BaSrTe2O8 (space group P-3m1); SevenNet-0 (machine-learned potential); lowest zone-centre optic mode frequency (negative when imaginary): -64.81 cm^-1